Within r²SCAN+U, VMgSiO4 in Imma (temperature: 300) is found to have a share of the heat-carrying phonons' scattering that is by four-phonon collisions at 300 K by the Boltzmann equation in r2SCAN+U of 4.0 % and a free path beyond which half of the heat is carried at 300 K by the Boltzmann equation in r2SCAN+U of 54.3 nm.

Cu2CdWO6 in Pbca (temperature: 300) was studied in r²SCAN+U, where its share of the heat-carrying phonons' scattering that is by four-phonon collisions at 300 K by the Boltzmann equation in r2SCAN+U equals 9.7 % and its free path beyond which half of the heat is carried at 300 K by the Boltzmann equation in r2SCAN+U equals 52.1 nm.

Within r²SCAN+U, GaMnCsF7 in C2 (temperature: 300) is found to have a share of the heat-carrying phonons' scattering that is by four-phonon collisions at 300 K by the Boltzmann equation in r2SCAN+U of 16.3 % and a free path beyond which half of the heat is carried at 300 K by the Boltzmann equation in r2SCAN+U of 2.5 nm.

NaCuO2 in Cmcm was studied in r²SCAN+U, where its share of the heat-carrying phonons' scattering that is by four-phonon collisions at 300 K by the Boltzmann equation in r2SCAN+U equals 16.1 %.

Within r²SCAN+U, Cu3K5O4 in P21 is found to have a share of the heat-carrying phonons' scattering that is by four-phonon collisions at 300 K by the Boltzmann equation in r2SCAN+U of 20.0 %.

Within r²SCAN+U, CuO in P42/mmc (temperature: 300) is found to have a share of the heat-carrying phonons' scattering that is by four-phonon collisions at 300 K by the Boltzmann equation in r2SCAN+U of 8.6 %, a free path beyond which half of the heat is carried at 300 K by the Boltzmann equation in r2SCAN+U of 84.1 nm and a rise in the lattice thermal conductivity in r2SCAN+U at 300 K with one isotope of each element of 3.0 %.

NiNa4O3 in Cc (temperature: 300) was studied in r²SCAN+U, where its share of the heat-carrying phonons' scattering that is by four-phonon collisions at 300 K by the Boltzmann equation in r2SCAN+U equals 29.0 % and its free path beyond which half of the heat is carried at 300 K by the Boltzmann equation in r2SCAN+U equals 3.8 nm.

Pb2NiWO6 in Pnma (temperature: 300) was studied in r²SCAN+U, where its share of the heat-carrying phonons' scattering that is by four-phonon collisions at 300 K by the Boltzmann equation in r2SCAN+U equals 15.6 % and its free path beyond which half of the heat is carried at 300 K by the Boltzmann equation in r2SCAN+U equals 6.3 nm.

Within r²SCAN+U, WAlO4 in Cmmm (temperature: 300) is found to have a share of the heat-carrying phonons' scattering that is by four-phonon collisions at 300 K by the Boltzmann equation in r2SCAN+U of 5.5 % and a free path beyond which half of the heat is carried at 300 K by the Boltzmann equation in r2SCAN+U of 66.7 nm.

VO2(M) (temperature: 300) was studied in r²SCAN+U, where its share of the heat-carrying phonons' scattering that is by four-phonon collisions at 300 K by the Boltzmann equation in r2SCAN+U equals 9.9 %, its free path beyond which half of the heat is carried at 300 K by the Boltzmann equation in r2SCAN+U equals 4.5 nm and its rise in the lattice thermal conductivity in r2SCAN+U at 300 K with one isotope of each element equals 0 %.

MoCu3O6 in Pa-3 (temperature: 300) was studied in r²SCAN+U, where its share of the heat-carrying phonons' scattering that is by four-phonon collisions at 300 K by the Boltzmann equation in r2SCAN+U equals 22.0 % and its free path beyond which half of the heat is carried at 300 K by the Boltzmann equation in r2SCAN+U equals 50.4 nm.

V2TiAl2O10 in P21/m (temperature: 300) was studied in r²SCAN+U, where its share of the heat-carrying phonons' scattering that is by four-phonon collisions at 300 K by the Boltzmann equation in r2SCAN+U equals 3.3 % and its free path beyond which half of the heat is carried at 300 K by the Boltzmann equation in r2SCAN+U equals 41.7 nm.

delafossite FeCuO2 in R-3m (temperature: 300) was studied in r²SCAN+U, where its share of the heat-carrying phonons' scattering that is by four-phonon collisions at 300 K by the Boltzmann equation in r2SCAN+U equals 18.5 % and its free path beyond which half of the heat is carried at 300 K by the Boltzmann equation in r2SCAN+U equals 78.1 nm.

V6Ni4Bi2Ag3NaO24 in C2/c (temperature: 300) was studied in r²SCAN+U, where its share of the heat-carrying phonons' scattering that is by four-phonon collisions at 300 K by the Boltzmann equation in r2SCAN+U equals 17.9 % and its free path beyond which half of the heat is carried at 300 K by the Boltzmann equation in r2SCAN+U equals 3.0 nm.

Within r²SCAN+U+rVV10, V2Te2O7F2 in P-1 is found to have a share of the heat-carrying phonons' scattering that is by four-phonon collisions at 300 K by the Boltzmann equation in r2SCAN+U of 29.0 % and a free path beyond which half of the heat is carried at 300 K by the Boltzmann equation in r2SCAN+U of 7.5 nm.

NiMgO2 in Fd-3m (temperature: 300) was studied in r²SCAN+U, where its share of the heat-carrying phonons' scattering that is by four-phonon collisions at 300 K by the Boltzmann equation in r2SCAN+U equals 3.7 %, its free path beyond which half of the heat is carried at 300 K by the Boltzmann equation in r2SCAN+U equals 127.4 nm and its rise in the lattice thermal conductivity in r2SCAN+U at 300 K with one isotope of each element equals 3.7 %.

Mg3MnO4 in Pm-3m (temperature: 300, grain: 20) was studied in r²SCAN+U, where its share of the heat-carrying phonons' scattering that is by four-phonon collisions at 300 K by the Boltzmann equation in r2SCAN+U equals 8.1 % and its free path beyond which half of the heat is carried at 300 K by the Boltzmann equation in r2SCAN+U equals 102.8 nm.

Within r²SCAN+U, CuYO2 in P2/c is found to have a share of the heat-carrying phonons' scattering that is by four-phonon collisions at 300 K by the Boltzmann equation in r2SCAN+U of 14.1 %.

Within r²SCAN+U, CrLu2SbO7 in C2/c (temperature: 300) is found to have a share of the heat-carrying phonons' scattering that is by four-phonon collisions at 300 K by the Boltzmann equation in r2SCAN+U of 18.2 % and a free path beyond which half of the heat is carried at 300 K by the Boltzmann equation in r2SCAN+U of 71.4 nm.

TiMg2Cl6 in P-31m (temperature: 300, grain: 20) was studied in r²SCAN+U+rVV10, where its share of the heat-carrying phonons' scattering that is by four-phonon collisions at 300 K by the Boltzmann equation in r2SCAN+U equals 7.4 % and its free path beyond which half of the heat is carried at 300 K by the Boltzmann equation in r2SCAN+U equals 21.0 nm.

Within r²SCAN+U+rVV10, CoKO2 in Pbca (temperature: 300) is found to have a share of the heat-carrying phonons' scattering that is by four-phonon collisions at 300 K by the Boltzmann equation in r2SCAN+U of 16.0 % and a free path beyond which half of the heat is carried at 300 K by the Boltzmann equation in r2SCAN+U of 11.1 nm.

Within r²SCAN+U, V2Hf2O9 in Cmce (temperature: 300) is found to have a share of the heat-carrying phonons' scattering that is by four-phonon collisions at 300 K by the Boltzmann equation in r2SCAN+U of 13.9 % and a free path beyond which half of the heat is carried at 300 K by the Boltzmann equation in r2SCAN+U of 14.6 nm.

PtCuO2 in Pmna (temperature: 300) was studied in r²SCAN+U, where its share of the heat-carrying phonons' scattering that is by four-phonon collisions at 300 K by the Boltzmann equation in r2SCAN+U equals 13.8 % and its free path beyond which half of the heat is carried at 300 K by the Boltzmann equation in r2SCAN+U equals 193.5 nm.

Hf2MoO6 in Pbcn (temperature: 300) was studied in r²SCAN+U, where its share of the heat-carrying phonons' scattering that is by four-phonon collisions at 300 K by the Boltzmann equation in r2SCAN+U equals 2.8 % and its free path beyond which half of the heat is carried at 300 K by the Boltzmann equation in r2SCAN+U equals 73.9 nm.

MoAlF6 in P21/c was studied in r²SCAN+U+rVV10, where its share of the heat-carrying phonons' scattering that is by four-phonon collisions at 300 K by the Boltzmann equation in r2SCAN+U equals 8.0 % and its free path beyond which half of the heat is carried at 300 K by the Boltzmann equation in r2SCAN+U equals 29.7 nm.

NiMnB2O6 in R-3 (temperature: 300) was studied in r²SCAN+U, where its share of the heat-carrying phonons' scattering that is by four-phonon collisions at 300 K by the Boltzmann equation in r2SCAN+U equals 3.3 % and its free path beyond which half of the heat is carried at 300 K by the Boltzmann equation in r2SCAN+U equals 60.5 nm.

Within r²SCAN+U, CuCrO2 in R-3m (temperature: 300) is found to have a share of the heat-carrying phonons' scattering that is by four-phonon collisions at 300 K by the Boltzmann equation in r2SCAN+U of 17.4 % and a free path beyond which half of the heat is carried at 300 K by the Boltzmann equation in r2SCAN+U of 108.3 nm.

V2Ti4O11 in P-1 (temperature: 300) was studied in r²SCAN+U, where its share of the heat-carrying phonons' scattering that is by four-phonon collisions at 300 K by the Boltzmann equation in r2SCAN+U equals 7.5 % and its free path beyond which half of the heat is carried at 300 K by the Boltzmann equation in r2SCAN+U equals 26.1 nm.

ζ-V2O5 (temperature: 300) was studied in r²SCAN+U, where its share of the heat-carrying phonons' scattering that is by four-phonon collisions at 300 K by the Boltzmann equation in r2SCAN+U equals 13.8 % and its free path beyond which half of the heat is carried at 300 K by the Boltzmann equation in r2SCAN+U equals 28.1 nm.

Within r²SCAN+U, PtVO4 in I41md (temperature: 300) is found to have a share of the heat-carrying phonons' scattering that is by four-phonon collisions at 300 K by the Boltzmann equation in r2SCAN+U of 3.4 % and a free path beyond which half of the heat is carried at 300 K by the Boltzmann equation in r2SCAN+U of 97.2 nm.

CuBeO2 in P42/mmc (temperature: 300, grain: 20) was studied in r²SCAN+U, where its share of the heat-carrying phonons' scattering that is by four-phonon collisions at 300 K by the Boltzmann equation in r2SCAN+U equals 3.8 % and its free path beyond which half of the heat is carried at 300 K by the Boltzmann equation in r2SCAN+U equals 67.1 nm.

VMgO2 in R-3m (temperature: 300) was studied in r²SCAN+U, where its share of the heat-carrying phonons' scattering that is by four-phonon collisions at 300 K by the Boltzmann equation in r2SCAN+U equals 8.0 % and its free path beyond which half of the heat is carried at 300 K by the Boltzmann equation in r2SCAN+U equals 37.9 nm.